Calculated properties

crystal; space group; case; method; remark; result
tetragonal NaEu2Zn; P4/mmm; -; r²SCAN+rVV10; -; bulk modulus 18 GPa
trigonal Y2ScN3; P-3m1; -; HSE06 (on a learned potential's structures, which DFT didn't relax again where its forces were small, with any size correction from that potential's own relaxations, and in HSE06's lattice); here with no correction for the supercell's size; migration barrier for interstitial Cu along the easiest path, by HSE06 0.273 eV
tetragonal CaGaAlSe4; P4/nbm; -; r²SCAN+rVV10; -; volume 25 Å³ per atom
(21-34)-oriented rhombohedral Bi3InO6 surface; R-3; -; r²SCAN+rVV10; -; "semilocal electron affinity 2.52 eV; semilocal ionisation energy 5.13 eV"
monoclinic Bi2TeS5; P2_1/m; scheme: MBD-FI, parts: layers; HSE06+TS (on r²SCAN+rVV10's structures); -; exfoliation energy in HSE06+TS 27.4 meV/Å²
(10-1)-oriented monoclinic Fe2VSe3 surface; P2_1/m; -; r²SCAN+rVV10; -; ionization potential 5.1 eV
orthorhombic Mg2GeSiN4; Pmn2_1; -; HSE06; without LO-TO splitting; top optical phonon 887 cm⁻¹
MgIrO4; P21/c; (11-1) surface; r2SCAN; -; surface energy 1.0 J/m²
full-Heusler Co2VSn; -; spin polarisation off; r2SCAN; -; energy of formation 0.1 eV per atom
orthorhombic Ag3AsSe4; Pmn2_1; -; HSE06; -; "complexity factor of the holes in HSE06 4.2; hole mass in HSE06, in the lightest direction 0.54 mₑ; hole mass in HSE06, in the heaviest direction 3.26 mₑ; least vertical distance from the holes' band to the next, near its edge, in HSE06 0.00 eV; assured complexity factor of the holes in HSE06 2.0; assured density-of-states mass of the holes in HSE06 1.40 mₑ"
monoclinic SnGe4O9; C2; -; HSE06; -; calculated band gap 4.7 eV
orthorhombic Ge4TeSe3; Pmn2_1; Sb incorporated on the Te sublattice (Sb_{Te}); the study of a defect (r²SCAN+rVV10, against HSE06's band edges); -; "defect's formation energy in mid-gap, under the growth that favours it 0.47 eV; defect's formation energy in mid-gap on its cheapest site, under the growth that favours it 0.47 eV"